Calculated properties

Cd4ZnSeTe4 [No. 119], -1.5% biaxial strain in the (001) plane | Stillinger-Weber (force field) | energy relative to the unstrained cell: 3.211 meV/atom | mean in-plane stress, positive in tension: -1.092 GPa
α-cristobalite SiO2, +3% uniaxial strain along [001] | DFT (PBEsol) | energy relative to the unstrained cell: 1.732 meV/atom | uniaxial stress, positive in tension: 1.237 GPa
Ga2Te5 [I4/m], -2.4% uniaxial strain along [001] | AM05 | energy relative to the unstrained cell: 3.237 meV/atom | uniaxial stress, positive in tension: -1.350 GPa
wurtzite InSb [P63mc], +5.4% shear strain between [1-100] and [0001] | PET-OMat-S (machine-learned potential) | energy relative to the unstrained cell: 5.403 meV/atom | shear stress: 0.869 GPa
α-V2O5, +0.75% shear strain between [010] and [100] | MACE-MPA-0 (machine-learned potential) (remark: doubtful: it relaxed to a cell whose proportions differ from the given one's by over 8%) | energy relative to the unstrained cell: 0.097 meV/atom | shear stress: 0.291 GPa
Al4P3As [No. 121], -1.2% uniaxial strain along [001] | DFT-LDA | energy relative to the unstrained cell: 0.773 meV/atom | uniaxial stress, positive in tension: -0.958 GPa
Mg2SiO4 [No. 164], +2.4% uniaxial strain along [1-100], other dimensions held | SevenNet-l3i5 (machine-learned potential) | energy relative to the unstrained cell: 2.950 meV/atom | uniaxial stress, positive in tension: 3.497 GPa
Li2InAlSeS3 [No. 1], -0.8% biaxial strain in the (001) plane | r2SCAN meta-GGA | energy relative to the unstrained cell: 0.373 meV/atom | mean in-plane stress, positive in tension: -0.344 GPa
SrCu2SiS4 [I-42m], +1.2% biaxial strain in the (001) plane | r2SCAN meta-GGA | energy relative to the unstrained cell: 1.433 meV/atom | mean in-plane stress, positive in tension: 0.990 GPa
ZnSe, +2.25% uniaxial strain along [110] | DFT (PBEsol) | energy relative to the unstrained cell: 2.691 meV/atom | uniaxial stress, positive in tension: 1.705 GPa
Li3N [No. 221], -1.5% uniaxial strain along [001] | PET-MAD-S 1.6+D3(BJ) (machine-learned potential) | energy relative to the unstrained cell: 1.239 meV/atom | uniaxial stress, positive in tension: -1.916 GPa
InGa3Te3S [No. 156], -1% biaxial strain in the (0001) plane | rVV10 | energy relative to the unstrained cell: 1.498 meV/atom | mean in-plane stress, positive in tension: -0.799 GPa